[NiF₃(OH)(H₂O)₂]2- in aqueous media, distorted octahedral, triplet | B3LYP-D4/C-PCM with no outer waters (remark: a species may have a lower form) | highest harmonic frequency 3811 1/cm
aqueous [Ta(C6H4O2)(OH)3(H2O)], distorted octahedral, singlet, ligand bound by 2 phenolic O; ligand, in any protonation state: catecholate | B3LYP-D4/C-PCM with no outer waters | highest harmonic frequency 3829 1/cm
aqueous [Ga(C2H3N3)(H2O)5]³⁺, octahedral, singlet, ligand bound by 1 ring N, protonated at ring N; ligand, in any protonation state: 1,2,4-triazole | B3LYP-D4/C-PCM with no outer waters | highest harmonic frequency 3789 1/cm
monoanion [Sc(C₂H₅O₇P₂)(OH)(H₂O)₃]⁻ in water solution, distorted octahedral, singlet, ligand bound by 2 phosphoryl O, protonated at alcohol O and phosphoryl O; ligand, in any protonation state: 1-hydroxyethane-1,1-diphosphonate | B3LYP-D4/C-PCM with no outer waters | highest harmonic frequency 3844 1/cm